First-principles data

formula & space group & system & functional & remark & total energy with respect to the P3m1 configuration with 25% unlike-atom pairs [meV per atom] \\
\hline
In2PSb & P3m1 & P3m1 order with 50% unlike pairs & GGA-PBE & - & 3.830 \\
Mg3Zn5O8 & P3m1 & P3m1 order with 38% unlike pairs & MACE-MPA-0 (machine-learned potential) & - & -2.204 \\
Ga₄TeSe₂S & P3m1 & P3m1-ordered, unlike-pair fraction 0% & PET-MAD-S 1.6 (machine-learned potential) & doubtful: it includes the strain energy of another functional's geometry & -0.887 \\
InAlN₂ & P3m1 & P3m1-ordered, unlike-pair fraction 12% & PBE+D3(BJ) & doubtful: it includes the strain energy of another functional's geometry & -0.129 \\
SnSiC₂ & P3m1 & P3m1-ordered, unlike-pair fraction 12% & GGA-PBEsol & - & 6.082 \\
GaAlN2 & P3m1 & P3m1 order with 12% unlike pairs & SevenNet-0 (machine-learned potential) & - & 5.701 \\
In₄TeSe₂S & P3m1 & P3m1-ordered, unlike-pair fraction 12% & r2SCAN+D3(BJ)-ATM & doubtful: it includes the strain energy of another functional's geometry & 0.290 \\
CdZnS2 & P3m1 & P3m1 order with 12% unlike pairs & Stillinger-Weber (force field) & - & -0.195 \\
HfSiC2 & P3m1 & P3m1 order with 38% unlike pairs & MACE-MPA-0 (machine-learned potential) & - & 52.53 \\
Zn₂SeS & P3m1 & P3m1-ordered, unlike-pair fraction 38% & GGA-PBEsol & - & 0.071 \\
Cd₂STe & P3m1 & P3m1-ordered, unlike-pair fraction 12% & PET-MAD-S 1.6 (machine-learned potential) & - & -3.929 \\
InGaN₂ & P3m1 & P3m1-ordered, unlike-pair fraction 50% & PET-OMat-S (machine-learned potential) & - & -0.418 \\
TiSiC₂ & P6₃mc & P3m1-ordered, unlike-pair fraction 50% & PET-OMAD-S (machine-learned potential) & - & 50.44 \\
GeSiC2 & P63mc & - & PET-MAD-S 1.6 (machine-learned potential) & - & -3.136 \\
Al₄TeSeS₂ & P3m1 & P3m1-ordered, unlike-pair fraction 0% & PBE+D3 & doubtful: it includes the strain energy of another functional's geometry & 0.427 \\
Ga₂NP & P3m1 & P3m1-ordered, unlike-pair fraction 38% & GGA-PBE & - & 9.494 \\
Zn₂STe & P3m1 & P3m1-ordered, unlike-pair fraction 12% & r2SCANh & doubtful: it includes the strain energy of another functional's geometry & -1.045 \\
PtSSe & P3m1 & P3m1-ordered, unlike-pair fraction 38% & rev-vdW-DF2 & doubtful: it includes the strain energy of another functional's geometry & 5.165 \\
TaSiC₂ & P6₃mc & P3m1-ordered, unlike-pair fraction 50% & GGA-PBE & - & 85.64 \\
Ga₃Al₅As₈ & P3m1 & P3m1-ordered, unlike-pair fraction 38% & PBEsol+D3(BJ) & doubtful: it includes the strain energy of another functional's geometry & 0.525 \\
Cd₂SSe & P3m1 & P3m1-ordered, unlike-pair fraction 50% & Stillinger-Weber (force field) & - & 0.003 \\
MgZnSe2 & P63mc & P3m1 order with 50% unlike pairs & GGA-PBEsol & - & 1.322 \\
In4Te2SeS & P3m1 & P3m1 order with 12% unlike pairs & PBE+D4 & doubtful: it includes the strain energy of another functional's geometry & -0.893 \\
MgZnO2 & P3m1 & P3m1 order with 38% unlike pairs & MACE-MPA-0+D3(BJ) (machine-learned potential) & - & -2.093 \\